HISS run on an O vacancy with added 2 H near the interface of amorphous SiO2 on amorphous InGaZnO4 (model 2), 1.7 Å into the amorphous SiO2 from interface 1 (remark: one site in one model; includes a wider rearrangement of the stack; the passivant doesn't stay bonded at the defect; an unsure charge correction; its depth differs with its charge; not checked against measurements) finished: binding energy (positive if bound) relative to 2 free H atoms (Fermi level at the VBM of amorphous InGaZnO4) = 12.22 eV, binding energy (positive if bound) relative to 2 free H atoms (Fermi level at mid-gap of amorphous InGaZnO4) = 8.67 eV